With transition-state theory on ωB97M-V//r2SCAN+rVV10, we obtain for the reaction O-H* + HfCp(NMe2)3 → O-Hf(NMe2)3* + CpH (first ligand exchange) on α-cristobalite SiO2(101) with 4.9 Q3 silanols (single Si-OH) per nm² (1.63 nm² supercell) (remark: r2SCAN+rVV10 missed its lab check on barriers; a higher saddle may lie on the way) a log10 of the rate constant of crossing the barrier in s⁻¹ (from the adsorbed state, 100 °C) of 0.4, a log10 of the rate constant of crossing the barrier in s⁻¹ (from the adsorbed state, 200 °C) of 3.0, a log10 of the rate constant of crossing the barrier in s⁻¹ (from the adsorbed state, 300 °C) of 4.8 and a log10 of the rate constant of crossing the barrier in s⁻¹ (from the adsorbed state, 400 °C) of 6.0. Calculations on gaseous Sn(hmds) (name: (bis(trimethylsilyl)amido)tin) with ωB97M-V//ωB97X-D3(BJ) yield a change in the cation's energy on relaxing from the neutral's geometry of -0.37 eV and a change in the anion's energy on relaxing from the neutral's geometry of -0.28 eV.